Simulation summary

formula, system, method, remark, quadrupole coupling C_Q of ¹¹⁵In [MHz]
InGaZnO4 in a low-density amorphous state at 5.53 g/cm³, "In atom (bonded to 5 O and 1 H; to 5 O without the defect; 2.06 Å from the defect) at interstitial H (charge -1; as H on metal; nearest metals In at 1.8 Å, In at 2.1 Å, Zn at 2.9 Å, In at 3.4 Å and In at 3.5 Å)", LAK on r2SCAN geometries, "such values missed their lab check, which had only other elements; a learned potential made the glass; usually not the lowest form at this charge", -161